First-principles data

Q: What does PBEsol+D3(BJ) give for the neutral Au vacancy in Au1 Cu3 (P6₃/mmc) (Au-rich case, periodic cell with 24 atoms) (remark: doubtful: it includes the strain energy of another functional's geometry)?
A: The defect formation enthalpy ΔHf is 2.44 eV.